Simulation summary

| Formula | Space group | Case | Functional | Remark | Smallest-magnitude principal value of the ¹¹B hyperfine tensor [MHz] | Intermediate-magnitude principal value of A(¹¹B) [MHz] | Largest-magnitude principal value of the ¹¹B hyperfine tensor [MHz] | Part of the ¹¹B hyperfine constant a_iso due to core-electron spin polarization [MHz] |
|---|---|---|---|---|---|---|---|---|
| 4H-silicon carbide | - | B at the C position neighboring F at the C position, 4H polytype, charge +1, spin 1/2, on the quasi-cubic site of C and the quasi-cubic site of C, about C1 symmetry, nucleus: B with 4 Si at 1.87 to 1.96 Å, part of the defect, 4.9 Å from the atom with the most spin | HSE06 | this charge is never the stable one; in a test radical the isotropic part was over 25% off the all-electron value | 1.49 | -2.47 | -2.74 | -1.17 |
| h-BN | P63/mmc | interstitial H next to interstitial H, at the measured lattice, charge +1, spin 1/2, about Cs symmetry, nucleus: B with 3 N at 1.43 to 1.46 Å, 2.95 Å from the atom with the most spin, mean of 2 alike | HSE06 | this charge is never the stable one; in a test radical the isotropic part was over 25% off the all-electron value | -2.76 | -3.82 | -5.98 | -0.51 |
| diamond cubic silicon | #227 | substitutional B neighboring substitutional N, charge -1, spin 1/2, about C3v symmetry, nucleus: B with 3 Si at 2.01 Å, part of the defect and with the most spin | HSE06 | sensitive to the k-mesh; in a test radical the isotropic part was over 25% off the all-electron value | 17.1 | 17.1 | 79.9 | -28.7 |
| α-quartz silica | - | B at the Si position neighboring Mg at the Si position, charge 0, spin 1/2, about C1 symmetry, nucleus: B with 3 O at 1.35 to 1.38 Å, part of the defect, 3.04 Å from the atom with the most spin | HSE06 | in a test radical the isotropic part was over 25% off the all-electron value | -0.75 | -0.84 | 1.32 | 0.02 |